DFT results

With r2SCAN+SOC, we obtain for Ca2AgPdZn in C2/c (remark: doubtful: it includes the strain energy of another functional's geometry) an energy of mixing ΔE_mix (reference states: Ca2Pd2Zn and Ca2Ag2Zn, both in space group Immm) of 8.92 meV/atom.